Computed values

Within DFT (r2SCAN), La2Au4InGa3 (P-4m2) is found to have a quadrupole coupling size (In) of 136 MHz and a highest NQR line (In) of 22.6 MHz.